Computed values

With r²SCAN, we obtain for the (11-20) surface of wurtzite ZnTe (P63mc) an ionisation energy of 5.4 eV. As measured, ZnTe (cubic) has an ionisation energy of 5.76 eV (298 K, photoelectric threshold).